Computed values

Compound & Symmetry & Method & Remark & Enthalpy of formation [eV per atom] \\
\hline
TaNb2Mo5C8 & No. 6 & hybrid DFT (HSE06) & doubtful: it includes the strain energy of another functional's geometry & -0.20 \\
Sn3Si5C6Ge2 & No. 160 & r²SCAN+SOC & doubtful: it includes the strain energy of another functional's geometry & 0.37 \\